ωB97X-D3(BJ) predicts that the first-order saddle point on the gas-phase addition pathway from WOCl₄ + HBr to W(OH)BrCl₄ (singlet path) has a r_H–Br (breaking bond) of 1.65 Å, a Mayer bond order (MBO) of the H–Br bond being broken of 0.57, an incipient W–Br bond distance of 2.76 Å, a Mayer bond order of the forming W-Br bond of 0.55, an incipient H–O bond distance of 1.28 Å and a Mayer bond order of the forming H-O bond of 0.35.